Calculated properties

PET-OMAD-S (machine-learned potential) run on SnSi4C5 [Cm] finished: formation energy = -0.01 eV atom⁻¹
GGA-PBEsol run on InAl2P2As [P3m1] finished: formation energy = -0.38 eV atom⁻¹
PET-MAD-S 1.6 (machine-learned potential) run on Ge2BiSbTe5 [Cm] finished: formation energy = -0.08 eV atom⁻¹
DFT-LDA run on Pb2HfTiO6 [I4/m] (remark: doubtful: it includes the strain energy of another functional's geometry) finished: formation energy = -2.74 eV atom⁻¹
GGA-PBEsol run on Na3InCo2O6 [C2/m] finished: formation energy = -1.44 eV atom⁻¹
LAK run on ZrSnS4 [P2/m] (remark: doubtful: it includes the strain energy of another functional's geometry) finished: formation energy = -1.11 eV atom⁻¹
PBE+D3(BJ) run on PbZnSeTe [R3m] finished: formation energy = -0.24 eV atom⁻¹
SevenNet-l3i5 (machine-learned potential) run on Mg2ZnCd3O6 [Cm] finished: formation energy = -1.57 eV atom⁻¹
GGA-PBEsol run on CoCu [P-6m2] finished: formation energy = 0.16 eV atom⁻¹
GGA-PBE run on Zn5S3SeTe [Imm2] finished: formation energy = -0.68 eV atom⁻¹
SCAN run on Zr2TaNb2N5 [Imm2] (remark: doubtful: it includes the strain energy of another functional's geometry) finished: formation energy = -1.40 eV atom⁻¹
rVV10 run on SrZrIn6 [P4/mmm] finished: formation energy = -0.24 eV atom⁻¹
MACE-MPA-0 (machine-learned potential) run on NaGeTaO5 [C2/c] finished: formation energy = -2.47 eV atom⁻¹
GGA-PBE run on TiTa2VO8 [P2/m] finished: formation energy = -2.77 eV atom⁻¹
LAK run on BaSrHf2O6 [P4/mmm] (remark: doubtful: it includes the strain energy of another functional's geometry) finished: formation energy = -3.75 eV atom⁻¹
r2SCAN+D3(BJ) run on Sn2GeSe6 [C2/m] finished: formation energy = -0.34 eV atom⁻¹